Formula	Symmetry	System	Theory	Remark	Work function [eV]
Sc₂Ni₂In	P4/mbm	(100) surface, 7.1-Å-thick slab	DFT-PBEsol	-	3.44
Ra₂TeF₂	I4/mmm	(100) surface, 6.6-Å-thick slab	HLE16	-	3.15
ScZr2P	Cmcm	(010) surface, 10.4 Å film	DFT-r2SCAN	-	3.81
HfTa₂SnSe₈	P2/m	2D sheet, 1L	rVV10	-	5.42
RhNi₃	Pm-3m	(111) surface, 4.1-Å-thick slab	PBEsol+SOC	-	5.18
Fe3SnGe	-	(10-11) film, about 8 Å thick (on the ordered crystal's own axes)	DFT-HSE06	doubtful	4.65
GeTiTe₃	-	I-for-Te substitution (ITe) in a sheet, 1 in every 24 substituted	DFT (LDA)	doubtful	4.71
Sr₂LaAg₆	-	(10-10)-oriented film, t_film ≈ 14 Å, surface ∥ parent {11-20}_hex	DFT-r2SCAN	-	3.20
UReB4	Cmmm	(010) surface, 9.3 Å film	rVV10+SOC	-	3.49
YPd₄Sb₂	P4₂/mnm	(001) surface, 4.3-Å-thick slab	DFT-PBEsol	-	4.64
ordered Hf₀.₇₅Ti₀.₂₅P	P3m1	(11-20) surface, 7.2-Å-thick slab	r²SCAN+SOC	-	4.12
YZrN₂	R-3m	(11-20) surface, 13.2-Å-thick slab	mBEEF	-	2.35
Co2AlSi	-	(110) film, about 8 Å thick (on the ordered crystal's own axes), with Ga for the outermost Al	GAM	doubtful	4.66
Ag₈Al	I4/mmm	(001) surface, 6.1-Å-thick slab	DFT-HSE06	-	4.22
ordered Mg₀.₅Zn₀.₅Ag	Fm-3m	(110) surface, 11.3-Å-thick slab	DFT-r2SCAN	-	4.31
CaLaNiCu	Amm2	(010) surface, 7.9-Å-thick slab	DFT-r2SCAN	-	3.05
Au₃InSb₂	I4/mmm	(100) surface, 7.9-Å-thick slab	DFT (LDA)	-	4.73
Sc5PtIn4	P4/mmm	(101) surface, 9.6 Å film	SG4	-	3.43
caesium graphite (CsC₈)	P6/mmm	(10-10) surface, 8.6-Å-thick slab	rSCAN	-	2.98
SrZn₂	-	(10-11)-oriented film, ~14 Å thick, outermost Sr replaced by Ba	DFT-PBEsol	-	2.24
ScTiNi	Pnma	(001) surface, 3.7 Å film	DFT-r2SCAN	-	2.75
VNbO₄	Cmm2	(100) surface, 9.9-Å-thick slab	DFT-HSE06	-	4.51
Ta₂Co₃Sn	-	(10-10)-oriented film, film thickness ~13 Å, plane indexed on the ordered lattice, Ir replacing the outermost Co atoms	DFT (LDA)	-	4.51
Cu₃In	P6₃/mmc	(0001) surface, 10.7-Å-thick slab	DFT-r2SCAN	-	4.67